DFT results

## intermetallic WCo₂Cu [P3m1]
PBE results
net magnetization: 0.61 μB/atom

## intermetallic CoPdNi [P3m1]
PBEsol results
net magnetization: 0.94 μB/atom

## tungsten rhenium sulfide (WReS₄) [P6̄m2]
PW91 results
net magnetization: 0.09 μB/atom

## barium ruthenium niobium oxide (Ba₂RuNbO₆) [P4/mmm], at a pressure of 1.5 GPa
revPBE results
net magnetization: 0.00 μB/atom

## tantalum cobalt platinum germanide (Ta₄CoPt₆Ge₂) [Pbam]
PBE results
net magnetization: 0.15 μB/atom

## Ru2Co2Cu3Al7 [P4mm]
LDA results
net magnetization: 0.00 μB/atom

## iron tin nitride (Fe₅SnN₆) [C2/m]
PBEsol results
net magnetization: 1.02 μB/atom

## TaCo2 [Fd-3m], -1% biaxial strain in the (111) plane
LDA results
net magnetization: 0.13 μB/atom